First-principles data

| compound | case | method | remark | result |
|---|---|---|---|---|
| amorphous InGaO_x (In/Ga = 2/1) | Ga atom (bonded to 4 O; 3.60 Å from the defect) at an O vacancy holding one H (charge +1; as H on metal; the missing O was bonded to 4 In; nearest metals In at 2.2 Å, In at 2.2 Å, In at 2.5 Å, In at 2.6 Å and Ga at 3.6 Å) | HSE06 on r2SCAN geometries | such values missed their lab check; a learned potential made the glass | ⁷¹Ga QCC (C_Q) 8.8 MHz |
| clean C54 TiSi₂(001) surface | Ta atom (bonded to 5 N) of intact adsorbed Ta(NMe2)5, adsorbed at a surface density of 0.64 × 10¹⁴ per cm² | r2SCAN+rVV10 | the thin slab distorts; the surface is metastable, as it has a lower form; at best metastable, as a reacted form is lower | d_min(Ta–N) 1.98 angstrom; longest Ta–N bond 2.06 angstrom; height above the topmost non-hydrogen atom of the adsorbate-free surface 4.2 angstrom |
| a-Al₂O₃-coated a-InGaZn₄O₇ | O atom (bonded to 3 Zn at 1.97 to 2.10 Å and 1 In at 2.10 Å; 2.9 Å from the defect's centre; 2.9 Å into the amorphous InGaZn4O7 from the interface) at an O vacancy with added N (charge -1; 2.1 Å into the amorphous InGaZn4O7 from the interface) in a stack | HSE06 ΔSCF | atoms' shifts narrowly missed their lab check; one small model of the interface | O 1s core-level shift with respect to the mean binding energy in the interior of a-InGaZn₄O₇ without the defect -1.15 eV |
| B4 ZnO | substitutional Os impurity at the Zn site (Os_Zn), charge +1, spin 3/2, about Cs symmetry, nucleus: Zn with 4 O at 1.95 to 1.97 Å, 3.53 Å from the atom with the most spin, mean of 2 alike | HSE | the ground state is unsure; the isotropic part lacks core polarization | ⁶⁷Zn HFC tensor eigenvalue of least magnitude 2.64 MHz; ⁶⁷Zn principal hyperfine coupling constant (intermediate in magnitude) 2.99 MHz; zinc-67 hyperfine interaction along the principal axis of strongest coupling 3.50 MHz |
| a-InGaZnO₄ with 6.9 surface OH sites per nm² | band of the O-H stretch of hydrogen-bonded OH bonded to Ga and In (the higher in wavenumber of 2 such; one mode per cell) at the reacting site after the step O-H* + O-WF5* → (O)2WF4* + HF (earlier: WF6 binds at O-H and loses F as HF), 1.2 nm² supercell | rev-vdW-DF2 | not checked against measurements; one small patch, and a learned potential made the glass; the product may have lower forms | per-cell infrared absorption intensity for light polarized normal to the surface 0.2 km/mol |
| amorphous InZnO_x (In/Zn = 1/1) | O atom (bonded to 3 In and 1 Zn at 2.02 to 2.44 Å), quenched structure 7, no defects | HSE06 on r2SCAN geometries | such values missed their lab check; a learned potential made the glass | ¹⁷O C_Q 3.14 MHz |
| HI* → H* + I* on PF₃-precovered Mo(110) (3.6 PF₃/nm²) | 1.12 nm² surface supercell | r2SCAN+rVV10//rev-vdW-DF2 | the same calculation in rev-vdW-DF2 missed its lab check on clean surfaces' barriers; any barrier to entering the layer is left out; the saddle is mainly another motion than the bond's breaking | E_TS relative to the gas-phase reactant -0.98 eV |
| Co_Si at the (114)[1-10] symmetric tilt grain boundary in C11b MoSi₂ | solute coverage of one atom per 0.81 nm² | RPBE | not checked against measurements; the fracture surfaces are metastable | Rice-Wang change in work of separation per solute atom, solute left in its as-cleaved position (negative if embrittling) 1.85 eV |